Calculated properties

AlCuIr$_{2}$Zn$_{2}$Zr$_{3}$ (Amm2, no. 38), recoil-free γ-ray resonance absorption by iridium-193 | DFT (r2SCAN) | isomeric shift of iridium referred to Ir metal 1.93 mm/s
BaGa$_{3}$Ir (P$\bar{1}$, no. 2), recoil-free γ-ray resonance absorption by iridium-193 | DFT (r2SCAN) | isomeric shift of iridium referred to Ir metal 0.14 mm/s